First-principles data

Q: What does r2SCAN meta-GGA give for a C interstitial defect in monoclinic hafnium oxide (total spin moment of 0 μB in the +4 charge state and 1 μB in the +3 charge state, with a metastable structure in the +4 charge state) (remark: one charge is never the lowest (negative U); such values missed their lab check)?
A: The photoluminescence linewidth at 0 K for recombination of a conduction-band electron with the defect in charge state +4 is 0.49 eV.

Task: estimate the B2GP-PLYP-D3(BJ)//ωB97X-D3(BJ) result for the dissociative (e,2e) reaction of gas-phase SeO₂Cl₂ leading to atomic Cl and rearranged SeO₂Cl⁺ (remark: not checked against measurements).
Answer: thermochemical reaction threshold ΔE(0 K) 11.56 eV

Q: What does r2SCAN-D4/SMD//B3LYP-D4 with no outer waters give for the aqueous equilibrium [TaO(OH)3(H2O)2] + C7H6O2 ⇌ [Ta(C7H5O2)(OH)4(H2O)] + H2O (ligand, in any protonation state: benzoate) (remark: not checked against measurements, and ωB97M-V/SMD's mean absolute error on binding constants is 8.1 log units)?
A: The log_10 K (25 °C) is 5.6.

Task: estimate the r2SCAN meta-GGA result for a Zn atom (neighbours O at 1.91, 1.98, 1.99 and 2.32 Å; nearest metal Ga at 2.91 Å; 4.74 Å from the defect) at an O vacancy holding one H (charge 0; as H on metal; the missing O was bonded to 2 In, 1 Ga and 1 Zn; nearest metals In at 2.0 Å, In at 2.0 Å, In at 2.6 Å, In at 3.3 Å and Ga at 3.5 Å) in amorphous mixed oxide of indium, gallium and zinc in the atomic proportions 5:1:3 (remark: not checked against measurements; a learned potential made the glass; the structure isn't a minimum in HSE06; it may ionize in a larger cell; the isotropic part lacks core polarization; this form is never the stable one in HSE06).
Answer: zinc-67 isotropic hyperfine constant 40.6 MHz, smallest-magnitude principal component of the zinc-67 hyperfine interaction 40.0 MHz, principal ⁶⁷Zn HFCC (middle in magnitude) 40.0 MHz and largest-magnitude ⁶⁷Zn A-tensor principal component 41.7 MHz

Q: What does HSE06 ΔSCF on r2SCAN geometries give for Al incorporated on the Ga sublattice neighboring F incorporated on the O sublattice in IGZO (P2/m, No. 10) (Ga and Zn ordered in rows, charge +1, on the O site with 1 Ga at 1.94 Å and 3 In at 2.21 to 2.23 Å, atom: O with 1 Al at 1.79 Å, 1 Ga at 1.91 Å and 1 Zn at 2.01 Å, 1.8 Å from the defect) (remark: such values missed their lab check)?
A: The O 1s XPS chemical shift vs. the equivalent site in the defect-free crystal is 0.35 eV and the ΔEB(O 1s) relative to the perfect-crystal O site average is 0.62 eV.

Q: What does scalar-relativistic PBE0 give for an isolated pair of neutral Si and Pb atoms (lowest electronic state found, relative to the separate atoms) (remark: not checked against measurements; lacks spin-orbit coupling, which matters here)?
A: The interatomic potential at 1 Å is 138.0 eV, the interatomic potential at 1.1 Å is 88.51 eV, the interatomic potential at 1.2 Å is 57.64 eV, the interatomic potential at 1.3 Å is 37.77 eV, the interatomic potential at 1.4 Å is 24.61 eV and the interatomic potential at 1.5 Å is 15.73 eV.

Q: What does r2SCAN-D4//PBE0-D3(BJ) give for the gas-phase reaction CuCl(NCMe) → CuCl + MeCN (NCMe: acetonitrile) (remark: this method missed its lab check)?
A: The bond strength as the dissociation enthalpy at T = 298 K is 203.1 kJ/mol.

Task: estimate the optB88-vdW//rev-vdW-DF2 result for OCH(O)NCHO* on Cu(111) (remark: the same calculation in rev-vdW-DF2 missed its lab check).
Answer: ΔEf [H₂O(g)/CH₄(g)/NH₃(g)/H₂(g) reference] 4.04 eV

Q: What does HSE06 hybrid DFT give for Sn at a substitutional site neighboring a N interstitial defect in silicon (charge 0, spin 1/2, about Cs symmetry, nucleus: Si with 4 Si at 2.29 to 2.36 Å, 2.29 Å from the atom with the most spin, mean of 2 alike) (remark: sensitive to the k-mesh)?
A: The integrated spin magnetization in the atom's Voronoi volume is 0.029 electrons, the s-projected spin magnetization within the atom's PAW sphere is 0.002 electrons, the site-projected net spin of p character (PAW sphere) is 0.001 electrons and the Nd↑ − Nd↓ in the atom's PAW sphere is 0.004 electrons.

Q: What does CCSD(T)//PBE0-D3(BJ) give for the gas-phase reaction CH2NH → CHNH + H (remark: not checked against measurements)?
A: The heat of reaction, ΔH, at 298 K is 401.3 kJ/mol.

Task: estimate the HSE06-D3(BJ)//r2SCAN+rVV10 result for the reaction SiMe3Cl → SiMe3* + Cl* (dissociative adsorption) on bare α-Al2O3(0001) (1.37 nm² cell) (remark: not checked against measurements).
Answer: energy of adsorption before reaction, with negative values for bound states -1.31 eV, reaction energy relative to the separated reactants -2.03 eV and reaction energy for the lowest-energy site found, from separated reactants to product -2.34 eV

Q: What does DFT (PBEsol) give for a step running parallel to [011] on Al-terminated (100) terraces of nickel monoaluminide (Pm3̄m, No. 221) (unreconstructed, one layer high, from the vicinal (5 -1 1) surface with terraces 10.1 Å wide, third lowest-energy edge termination in PBEsol at midway chemical potentials, whose least coordinated atom is Al with 4 neighbours, with 1 more Al atom per period than the crystal and its terraces would have, for the Al atom with 8 neighbours within 2.98 Å)?
A: The z − z_bulk (z along the outward normal of the vicinal surface) is -0.10 Å and the mean bond-length relaxation (d − d_bulk)/d_bulk is -0.6 %.

Task: estimate the r2SCAN+rVV10 result for perovskite BaTiO₃ with 1 Ti replaced by Al and 1 O by F in a supercell of 8 formula units (stress-free monoclinic Cm phase, most stable ordering found, pseudocubic frame with a ≤ b ≤ c) (remark: not checked against measurements; includes local shifts around the defects).
Answer: polar displacement parallel to a averaged over titanium sites 0.041 Å, average polar displacement of Ti along b 0.041 Å and polar displacement parallel to c averaged over titanium sites 0.164 Å

Task: estimate the transition-state theory on optB88-vdW//r2SCAN+rVV10 result for the reaction SiH3(NiPr2) → SiH2(NiPr2)* + H* (SiH3(NiPr2) = (diisopropylamino)silane) on bare Mo(110) (1.12 nm² cell, gas at 10 Pa) (remark: r2SCAN+rVV10 missed its lab check on sticking probabilities; an upper limit; no saddle was found).
Answer: log10(net TOF / s⁻¹) at 150 °C, without competing reactions 4.3, log10(net TOF / s⁻¹) at 250 °C, without competing reactions 4.3, log10(net TOF / s⁻¹) at 350 °C, without competing reactions 4.3 and log10(net TOF / s⁻¹) at 450 °C, without competing reactions 4.2

Task: estimate the rev-vdW-DF2 result for Ti(N(CH3)2)3Cp adsorbed on Si-terminated C54-TiSi2(111).
Answer: ZPE change on adsorption 0.09 eV, q_ads (Bader) -0.09 e, ΔΦ upon adsorption (1 adsorbate per 1.82 nm²) -1.30 eV and highest harmonic vibrational frequency of the adsorbate 3149 1/cm

Q: What does RPBE//rev-vdW-DF2 give for atomic O on C₂H₅-precovered Ru(101̄5) (5.9 C₂H₅/nm²) (cell cross-section 1.35 nm^2) (remark: the same calculation in rev-vdW-DF2 missed its lab check on clean surfaces; the layer rearranges into a lower form than its reference; the search may have missed a lower arrangement of the layer)?
A: The formation energy (reference species: H₂O(g), H₂(g)) is 0.12 eV and the ΔΔE_ads vs. clean surface (positive = weaker binding) is 0.58 eV.

Q: What does r2SCAN+rVV10 give for an O atom (in CO2; bonded to C, and to Si of the surface) of reacted CO2 (turned into C2H3O2 (with CH3 from the slab, on Si)) on am-SiO₂ with a surface concentration of 4.1 Si-CH₃ moieties per nm² (adsorbed at a surface density of 0.69 × 10¹⁴ per cm²) (remark: one small patch, and a learned potential made the glass; other products may be lower)?
A: The length of the O–C bond is 1.37 Å, the distance from adsorbate O to the bonded surface Si atom is 1.65 Å and the z − z(top heavy atom of the adsorbate-free surface) is -1.5 Å.

Q: What does optB88-vdW//rev-vdW-DF2 give for HCOO on Ni(111) (cell cross-section 0.85 nm^2) (remark: not checked against measurements)?
A: The mean energy of formation per adspecies at a surface density of 1.2 nm⁻², relative to H₂O(g), CH₄(g) and H₂(g) is 0.95 eV, the mean energy of formation per adspecies at a surface density of 2.4 nm⁻², relative to H₂O(g), CH₄(g) and H₂(g) is 0.94 eV, the mean energy of formation per adspecies at a surface density of 3.5 nm⁻², relative to H₂O(g), CH₄(g) and H₂(g) is 0.94 eV, the mean energy of formation per adspecies at a surface density of 4.7 nm⁻², relative to H₂O(g), CH₄(g) and H₂(g) is 0.93 eV, the mean energy of formation per adspecies at a surface density of 5.9 nm⁻², relative to H₂O(g), CH₄(g) and H₂(g) is 1.01 eV and the mean energy of formation per adspecies at a surface density of 7.1 nm⁻², relative to H₂O(g), CH₄(g) and H₂(g) is 1.05 eV.

Q: What does ωB97M-V/SMD//B3LYP-D4 with no outer waters give for [Ag(OH)₂]− in water (linear coordination, spin singlet)?
A: The intrinsic atomic orbital partial charge on silver is 0.62 e, the mean partial charge per coordinated hydroxide in the intrinsic atomic orbital basis is -0.81 e and the charge of the most positive hydrogen atom in the intrinsic atomic orbital basis is 0.364 e.

Q: What does ωB97X-D3(BJ) give for the product complex of the vapor-phase ligand redistribution AlF₃ + SiH₂I₂ → AlF₂I + SiH₂FI (multiplicity = 1)?
A: The Al–F distance (bond broken in the reaction) is 1.93 Å, the Mayer bond order of the reaction's scissile Al–F bond is 0.42, the Si–I distance (bond broken in the reaction) is 4.63 Å, the Mayer bond order of the reaction's scissile Si–I bond is 0.00, the r(Al–I) for the bond made in the reaction is 2.44 Å and the Al-I Mayer bond order (bond formed by the reaction) is 1.19.

Task: estimate the LAK with a full core hole on r2SCAN geometries result for an O atom (neighbours Ga at 1.86 Å (which has 5 O), In at 2.08 Å (5 O), In at 2.08 Å (5 O)) in amorphous mixed oxide of indium, gallium and zinc in the atomic proportions 1:2:1 (quenched structure 2, no defects, broadening of 1 eV, energy axis shifted so the ZnO peak matches experiment) (remark: not checked against measurements; a learned potential made the glass).
Answer: O K-edge XAS peak cross-section (1st of 5 peaks) 0.76 Mb, O K-edge XANES peak height (absolute cross section, 2nd of 5 peaks) 0.64 Mb, O K-edge XANES peak cross-section (peak 3 of 5) 0.72 Mb, cross section at the 4th of 5 maxima in the O K-edge XANES 0.55 Mb and cross section at the 5th of 5 maxima in the O K-edge XANES 0.42 Mb

Task: estimate the HSE06 ΔSCF on r2SCAN+rVV10 geometries result for a C atom (in C2F3O2; bonded to 3 F and C) of the adsorbed product of the step OH* + CF3COOH → O2CCF3* + H2O on hydroxylated m-ZrO₂(1̄11) slab with 4.5 bridge-bonded OH per nm² of surface (adsorbed at a surface density of 0.75 × 10¹⁴ per cm²) (remark: its lab check passed, but had no case like this; the product may have lower forms).
Answer: EB(C 1s) (adsorbate-free surface E_vac = 0, calibrated to one experimental line) 297.61 eV

Task: estimate the LAK on r2SCAN geometries result for a Zn atom (neighbours O at 1.87, 1.93 and 2.01 Å; nearest metal Zn at 3.00 Å; 2.25 Å from the defect) at an O vacancy (charge +1; the missing O was bonded to 1 In, 1 Ga and 2 Zn; nearest metals Ga at 2.0 Å, Zn at 2.1 Å, Zn at 2.3 Å, In at 2.6 Å and Ga at 3.3 Å) in amorphous In-Ga-Zn oxide (In:Ga:Zn = 3:1:2) (remark: a learned potential made the glass; this form is never the stable one in HSE06).
Answer: s-projected atomic spin population (PAW sphere) 0.004 electrons, spin-up minus spin-down p occupancy of the atom's PAW sphere 0.016 electrons and d component of the site-projected spin magnetisation (PAW sphere) 0.013 electrons

Task: estimate the rev-vdW-DF2 result for the band of the Si-O stretch of OH bonded to Si (mixed with the antisymmetric Si-N stretch of NH bonded to two Si; motion of the slab's own bonds; 15 modes per cell) on β-Si₃N₄(0001) surface terminated with 6.0 OH and 6.0 NH per nm² (supercell cross-section 1.5 nm²) (remark: such values missed their lab check in r2SCAN+rVV10).
Answer: ω_harm (intensity-weighted mean) 909 1/cm